Simulation summary

According to r2SCAN meta-GGA, Ti$_{7}$WC$_{8}$ (P6$_{3}$/mmc) has a formation enthalpy of -0.89 eV per atom.
According to rev-vdW-DF2, Th$_{2}$Te$_{3}$ (I4/mmm) has a formation enthalpy of -1.12 eV per atom.
At the r2SCAN meta-GGA level, PaPt$_{3}$ (Pm-3m) shows a formation enthalpy of -0.92 eV per atom.
According to r2SCAN+rVV10, AcOBr (P4/nmm) has a formation enthalpy of -3.35 eV per atom.
According to r2SCAN+rVV10, Pb$_{2}$Sc$_{8}$N$_{7}$ (P6$_{3}$/mmc) has a formation enthalpy of -1.83 eV per atom.
According to r2SCAN meta-GGA, Ca$_{6}$Au$_{2}$Si$_{9}$ (Fmm2) has a formation enthalpy of -0.60 eV per atom.
According to r2SCAN meta-GGA, Mg2Zn14Ge16AsN31 (P1) (no spin) has a formation enthalpy of -0.33 eV per atom.
At the r2SCANh level, Te$_{2}$O$_{5}$ (P2$_{1}$) shows a formation enthalpy of -0.98 eV per atom.
According to HSE06+D3, H$_{6}$Si$_{2}$C$_{2}$O$_{3}$ (P321) has a formation enthalpy of -1.17 eV per atom.
According to r2SCAN meta-GGA, Mg$_{16}$TeSe$_{12}$S$_{3}$ (P6$_{3}$/mmc) has a formation enthalpy of -1.44 eV per atom.
At the DFT (PBEsol) level, Lu$_{8}$O$_{11}$ (Cc) shows a formation enthalpy of -3.46 eV per atom.
According to r2SCAN meta-GGA, SrZnSi (P63/mmc) has a formation enthalpy of -0.52 eV per atom.
At the r2SCAN+U level, Al3TiO6 (P1) shows a formation enthalpy of -3.29 eV per atom.
At the r2SCAN meta-GGA level, Ga$_{2}$Ge$_{2}$O$_{7}$ (P2$_{1}$/c) shows a formation enthalpy of -1.89 eV per atom.
At the r2SCAN meta-GGA level, Zr18Sn6Si3O (Amm2) (no spin) shows a formation enthalpy of -0.81 eV per atom.
According to r2SCAN+rVV10, RbPtBi (I4/mmm) has a formation enthalpy of -0.08 eV per atom.
At the r2SCAN meta-GGA level, Ni$_{3}$Ga$_{3}$Pb (P-3m1) shows a formation enthalpy of -0.29 eV per atom.
At the HSE06+D3 level, monoclinic GaTe (C2/m) shows a formation enthalpy of -0.40 eV per atom. As measured, GaTe (C2/m) has a formation enthalpy of -78.8 kJ/mol, or -0.40835 eV/atom (298 K, calorimetry).
According to r2SCAN meta-GGA, Li2Mg12ScInS16 (P4/mmm) has a formation enthalpy of -1.64 eV per atom.
At the r2SCAN+D4 level, ErCl$_{2}$ (R3m) shows a formation enthalpy of -2.37 eV per atom.
According to r2SCAN meta-GGA, Sc$_{7}$Hf$_{12}$TiMo$_{4}$N$_{24}$ (P1) has a formation enthalpy of -1.81 eV per atom.
According to r2SCAN+rVV10, LaLuSe3 (Pnma) has a formation enthalpy of -2.21 eV per atom.
According to r2SCAN meta-GGA, Cr3Te4 (C2/m) has a formation enthalpy of -0.47 eV per atom.
At the r2SCAN+U level, Ti$_{2}$WO$_{7}$ (C2/m) shows a formation enthalpy of -2.79 eV per atom.